Compound & Space group & Case & Theory & Remark & Result & experimental value \\
\hline
CoNiSi$_{2}$ & Pmc2$_{1}$, orthorhombic & - & DFT-r2SCAN & - & volume 11.7 Å³ per atom & - \\
IrCoAl$_{2}$ & P4/mmm, tetragonal & - & MACE-MPA-0 (machine-learned potential) & without LO-TO splitting & top optical phonon 388 cm⁻¹ & - \\
NiAs-type MgTe & P63/mmc & +2% biaxial strain in the (10-10) plane, other dimensions held & BLYP & - & energy relative to the unstrained cell 6.618 meV/atom; mean in-plane stress, positive in tension 1.785 GPa & - \\
Li2MnF5 & C2/c & - & DFT-PBEsol & not the ground state & largest spin moment on one atom 3.153 μB & - \\
alpha-Zn$_{3}$P$_{2}$ & - & -3% uniaxial deformation along [110] & DFT-PBE & - & theoretical smallest direct gap 0.214 eV & unstrained Zn3P2 (tetragonal, P42/nmc): band gap 1.5 eV (direct) \\
Mg2TiSiO6 & R3 & - & DFT-PBEsol & - & bulk modulus 186 GPa & - \\
ordered Ge$_{1.5}$Si$_{1.5}$N$_{4}$ & Pm, monoclinic & - & PBE0@PBE & - & theoretical band gap 5.58 eV & - \\
Y3AlO6 & R3 & -3.6% uniaxial strain along [11-20] & DFT-PBE & - & theoretical smallest direct gap 4.956 eV & - \\
ZnHg$_{2}$STe$_{2}$ & P3m1, trigonal & at the lattice parameters of CdHg$_{2}$STe$_{2}$ & DFT-PBEsol & - & shear modulus (Hill average) 17.02 GPa; Young's modulus (Hill average) 43.67 GPa; elastic constant C11 57.56 GPa; elastic constant C12 21.04 GPa; elastic constant C13 18.52 GPa; elastic constant C33 71.76 GPa & - \\
LaCu3Sn2 & P6/mmm & - & PET-OMat-S (machine-learned potential) & - & lowest optical phonon at the zone centre (negative if imaginary) -51.59 cm⁻¹ & - \\
CdSnPSb & R3m & - & PET-OMAD-S (machine-learned potential) & - & volume 29.7 Å³ per atom & - \\
ordered Ta$_{0.5}$Nb$_{0.5}$HfGe$_{2}$ & Pmmm, orthorhombic & at the lattice parameters of TaHf$_{2}$NbSi$_{4}$ & PW91 & - & density of states within about 0.2 eV of the Fermi level 0.411 states/eV per atom & - \\